r2SCAN+U gives Ni$_{2}$Mn$_{3}$O$_{8}$ (#31) a magnetization M of 0.38 μB per atom.
r2SCAN+rVV10 predicts that K2C2O4 (Pbam) has a magnetization M of 0.00 μB per atom.
DFT (r2SCAN) predicts that Ti$_{2}$In$_{2}$N (#164) has a magnetization M of 0.00 μB per atom.
DFT (r2SCAN) predicts that Y$_{5}$Pd$_{2}$In$_{4}$ (#55) has a magnetization M of 0.00 μB per atom.
hybrid DFT (HSE06) predicts that kyawthuite (BiSbO4) (C2/c) has a magnetization M of 0.00 μB per atom.
DFT (r2SCAN) gives Cu2Al (Cmcm) a magnetization M of 0.00 μB per atom.
DFT (r2SCAN) predicts that CaGe$_{4}$O$_{9}$ (#5) has a magnetization M of 0.00 μB per atom.
r2SCANh predicts that YSbTe (#62) has a magnetization M of 0.00 μB per atom.
DFT (r2SCAN) gives NiSnO$_{3}$ (#148) a magnetization M of 0.00 μB per atom.
DFT (r2SCAN) predicts that Ag$_{2}$CdSiS$_{4}$ (#121) has a magnetization M of 0.00 μB per atom.
r2SCAN+rVV10 gives Y$_{3}$Se$_{2}$ (#166) a magnetization M of 0.21 μB per atom.
DFT (r2SCAN) gives Y$_{2}$Sc$_{2}$Ge$_{2}$O (#139) a magnetization M of 0.23 μB per atom.
r2SCAN+rVV10 predicts that hexagonal InGaO$_{3}$ (#194) has a magnetization M of 0.00 μB per atom.
hybrid DFT (HSE06) predicts that α-CsSb (P212121) has a magnetization M of 0.00 μB per atom.
DFT (r2SCAN) predicts that Ti$_{3}$Al$_{3}$C (#227) has a magnetization M of 0.00 μB per atom.
DFT-LDA gives K2ZrGe2O7 (C2/c) a magnetization M of 0.00 μB per atom.
DFT (r2SCAN) gives LuNb$_{2}$B$_{4}$ (#71) a magnetization M of 0.00 μB per atom.
DFT (r2SCAN) gives SrRh$_{6}$Si$_{4}$ (#187) a magnetization M of 0.00 μB per atom.
DFT (r2SCAN) predicts that LaNiC$_{2}$ (#38) has a magnetization M of 0.00 μB per atom.
r2SCANh predicts that Pb$_{2}$TmSbO$_{6}$ (#15) (remark: 4f moments left out) has a magnetization M of 0.00 μB per atom.
rev-vdW-DF2 gives Pb$_{2}$La$_{4}$Cl$_{3}$ (#164) a magnetization M of 0.00 μB per atom.
DFT (r2SCAN) predicts that Ti$_{5}$Ge$_{3}$ (#193) has a magnetization M of 0.00 μB per atom.
DFT (r2SCAN) gives Ni3InGe2 (P6/mmm) a magnetization M of 0.00 μB per atom.
hybrid DFT (HSE06) gives Al$_{6}$C$_{3}$N$_{2}$ (#166) a magnetization M of 0.00 μB per atom.